Formula & Symmetry & System & Functional & Remark & Result \\
\hline
NbN & P-6m2 & substitutional Au impurity at the N site & r²SCAN & not checked against measurements & solution energy of Au relative to bulk Au and N$_{2}$ 11.16 eV \\
tetragonal Ru-Al compound Ru$_{2}$Al$_{3}$ & I4/mmm, no. 139 & Pt$_\text{Al}$, the lowest of the inequivalent sites, rich limits set by the pure elements or spontaneous vacancies, ignoring other compounds & r²SCAN & not checked against measurements & heat of solution of bulk platinum at the Ru-rich limit 0.30 eV; heat of solution of bulk platinum at the Al-rich limit 1.58 eV \\
hexagonal ZrB$_{2}$ (zirconium boride) & P6/mmm, no. 191 & one O atom captured by the Zr monovacancy, O next to 2 B, including the vacancy's formation, O taken from O2 gas, removed Zr referred to the pure element & r2SCAN+rVV10 on rescaled r2SCAN geometries & not checked against measurements & dissolution energy neglecting zero-point vibrations 4.87 eV; zero-point-corrected dissolution energy (zero-point term from r²SCAN) 4.91 eV \\
Ta_i in amorphous Si$_{2}$N$_{2}$O & - & charge +2, Fermi level at mid-gap, mean over cells' lowest sites & HSE06 on r2SCAN geometries & not checked against measurements; a learned potential made the glass; the guest binds to a flaw of the glass in some cells & E$_{sol}$ (ref. free Ta atom) -4.78 eV \\
cubic Ni$_{3}$Si (nickel silicide) & Pm$\bar{3}$m, no. 221 & K$_\text{Ni}$, rich limits set by the pure elements or spontaneous vacancies, ignoring other compounds & r²SCAN & not checked against measurements & heat of solution of bulk potassium at the Ni-rich limit 7.10 eV; heat of solution of bulk potassium at the Si-rich limit 6.52 eV \\
hexagonal NbB$_{2}$ (niobium boride) & P6/mmm, no. 191 & Ga$_\text{B}$ & optB86b-vdW on r2SCAN geometries & not checked against measurements & solution energy of Ga relative to bulk Ga and bulk B 3.56 eV \\
hexagonal TiB$_{2}$ (titanium boride) & P6/mmm, no. 191 & Zn$_\text{i}$ & r²SCAN & not checked against measurements; may not be converged with the cell's size; it pushes an atom of B off its site & heat of solution of Zn from bulk zinc 8.92 eV \\
tetragonal IrO$_{2}$ (iridium oxide) & P4$_{2}$/mnm, no. 136 & Ti$_\text{i}$ & RPBE on r2SCAN geometries & not checked against measurements & heat of solution of Ti from bulk titanium -1.50 eV \\
orthorhombic RhSi (rhodium silicide) & Pnma, no. 62 & Mn$_\text{Si}$, rich limits set by the pure elements or spontaneous vacancies, ignoring other compounds & PBEsol on r2SCAN geometries & not checked against measurements & heat of solution of bulk manganese at the Rh-rich limit 1.03 eV; heat of solution of bulk manganese at the Si-rich limit 2.80 eV \\
Ru_i in amorphous TiSi$_{2}$O$_{6}$ & - & charge +2, Fermi level at mid-gap, mean over cells' lowest sites & HSE06 on r2SCAN geometries & not checked against measurements; a learned potential made the glass & E$_{sol}$ (ref. free Ru atom) -3.70 eV \\
cubic RuSi (ruthenium silicide) & Pm$\bar{3}$m, no. 221 & Ni$_\text{Si}$, rich limits set by the pure elements or spontaneous vacancies, ignoring other compounds & PBEsol on r2SCAN geometries & not checked against measurements; may not be converged with the cell's size & heat of solution of bulk nickel at the Ru-rich limit 0.19 eV; heat of solution of bulk nickel at the Si-rich limit 1.11 eV \\
an extra Co atom in amorphous TiSi2O6 & - & charge +2, Fermi level at mid-gap, mean over cells' lowest sites & DD-PBE0 on r2SCAN geometries & not checked against measurements; a learned potential made the glass; the glass settled further in some cells & E$_{sol}$ (ref. free Co atom) -4.66 eV \\
cubic Pt-Al compound PtAl$_{2}$ & Fm$\bar{3}$m, no. 225 & K$_\text{Pt}$ & optB86b-vdW on r2SCAN geometries & not checked against measurements & solution energy of K relative to bulk K and bulk Pt 5.51 eV \\
hexagonal VN (vanadium nitride) & P$\bar{6}$m2, no. 187 & Be$_\text{V}$ & PBEsol on r2SCAN geometries & not checked against measurements; a structure wasn't relaxed in its final electronic state & solution energy of Be relative to bulk Be and bulk V 3.60 eV \\
hexagonal Ti$_{2}$AlC (titanium aluminum carbide) & P6$_{3}$/mmc, no. 194 & Au$_\text{Al}$ & r²SCAN & not checked against measurements & solution energy of Au relative to bulk Au and bulk Al 0.35 eV \\
cubic NbC (niobium carbide) & Fm$\bar{3}$m, no. 225 & Ag$_\text{Nb}$, rich limits set by the pure elements or spontaneous vacancies, ignoring other compounds & r²SCAN & not checked against measurements & heat of solution of bulk silver at the Nb-rich limit 4.52 eV; heat of solution of bulk silver at the C-rich limit 4.46 eV \\
hexagonal Hf & P6$_{3}$/mmc, no. 194 & Re$_\text{Hf}$ & r²SCAN & not checked against measurements & heat of solution of Re from bulk rhenium 0.83 eV \\
Ti2N & P42/mnm & Na on Ti's site & PBEsol on r2SCAN geometries & not checked against measurements & solution energy of Na relative to bulk Na and bulk Ti 3.98 eV \\
hexagonal TaSi$_{2}$ (tantalum silicide) & P6$_{2}$22, no. 180 & N$_\text{i}$, most stable site, N next to 2 Si and 1 Ta, N taken from NH3 with release of H2 & r²SCAN & not checked against measurements & dissolution energy neglecting zero-point vibrations 2.76 eV; zero-point-corrected energy of solution ΔE$_{sol}$ 2.36 eV \\
Li_i in amorphous TeO$_{2}$ & - & charge +1, Fermi level at mid-gap, mean over cells' lowest sites & PBEsol on r2SCAN geometries & not checked against measurements; a learned potential made the glass & insertion energy relative to bulk Li -2.80 eV; E$_{sol}$ (ref. free Li atom) -4.48 eV \\
cubic CoSi$_{2}$ (cobalt silicide) & Fm$\bar{3}$m, no. 225 & Ga$_\text{Si}$ & r²SCAN & not checked against measurements & solution energy of Ga relative to bulk Ga and bulk Si 0.76 eV \\
hexagonal Pd$_{2}$Si (palladium silicide) & P$\bar{6}$2m, no. 189 & Cd$_\text{Si}$, the lowest of the inequivalent sites & PBEsol on r2SCAN geometries & not checked against measurements & solution energy of Cd relative to bulk Cd and bulk Si 1.43 eV \\
orthorhombic Ni$_{2}$Si (nickel silicide) & Pnma, no. 62 & Ga$_\text{Ni}$, the lowest of the inequivalent sites & r²SCAN & not checked against measurements & solution energy of Ga relative to bulk Ga and bulk Ni 1.61 eV \\
an extra Ni atom in borophosphosilicate glass with three B and two P to 14 Si & - & charge -1, Fermi level at mid-gap, mean over cells' lowest sites & PBEsol on r2SCAN geometries & not checked against measurements; the glass is a bond-switching model & insertion energy relative to bulk Ni 3.99 eV; E$_{sol}$ (ref. free Ni atom) -1.47 eV \\